Formula	Symmetry	Case	lab value	Theory	Theoretical density [g/cm3]	Mean nearest-neighbour (NN) spacing [Å]	Average distance from the Mg site to its 3 nearest neighbors [Å]
MgSiO$_3$	C2/m	P = 6 GPa	MgSiO3 (enstatite (orthopyroxene), Pbca) at ambient pressure: density = 3204 kg/m³ (290 K)	PBE	3.379	1.696	2.009